{"formula": "GaTaO4", "sg": "P21", "xc": "r2SCAN+rVV10", "heat of formation [eV per atom]": -2.68}